Simulation summary

With PBEsol on HSE06 geometries, we obtain for the point defect Cr_Si in alpha-quartz O2Si [P3221] (charge -2, spin 2, about C2 symmetry, nucleus: Si with 4 O at 1.55 to 1.65 Å, 3.12 Å from the atom with the most spin, mean of 2 alike) (remark: the isotropic part lacks core polarization) an A_iso(²⁹Si) of -4.41 MHz and a ²⁹Si anisotropic hyperfine parameter b (with A∥ = a + 2b) of -0.53 MHz.
With r²SCAN on HSE06 geometries, we obtain for the point defect Zr_i in diamond cubic Si [Fd-3m] (charge +2, spin 1, about C3v symmetry, nucleus: Si with 4 Si at 2.35 to 2.36 Å, 4.54 Å from the atom with the most spin, mean of 6 alike) (remark: the isotropic part lacks core polarization) an A_iso(²⁹Si) of -7.79 MHz and a ²⁹Si anisotropic hyperfine parameter b (with A∥ = a + 2b) of -0.17 MHz.
Calculations on the point defect B_Si in 3C-CSi (3C polytype, charge 0, spin 1/2, about C3v symmetry, nucleus: Si with 4 C at 1.89 Å, 3.47 Å from the atom with the most spin, mean of 3 alike) with hybrid DFT (HSE06) (remark: the isotropic part lacks core polarization) yield an A_iso(²⁹Si) of 2.96 MHz and a ²⁹Si anisotropic hyperfine parameter b (with A∥ = a + 2b) of -0.33 MHz.
Calculations on the point defect C_Si in beta-N4Si3 [P63/m] (charge +1, spin 1/2, about Cs symmetry, nucleus: Si with 4 N at 1.73 to 1.75 Å, 3.34 Å from the atom with the most spin, mean of 2 alike) with DD-PBE0 on HSE06 geometries (remark: the isotropic part lacks core polarization) yield an A_iso(²⁹Si) of 2.54 MHz and a ²⁹Si anisotropic hyperfine parameter b (with A∥ = a + 2b) of -0.52 MHz.
With r²SCAN on HSE06 geometries, we obtain for V_Si-B_Ge in zinc-blende Si0.5Ge0.5 [F-43m] (an ordered alloy, charge -1, spin 1, about C3v symmetry, nucleus: Si with 4 Ge at 2.40 to 2.41 Å, 6.2 Å from the atom with the most spin, mean of 6 alike) (remark: the ground state is unsure; the isotropic part lacks core polarization) an A_iso(²⁹Si) of -6.62 MHz and a ²⁹Si anisotropic hyperfine parameter b (with A∥ = a + 2b) of -1.20 MHz.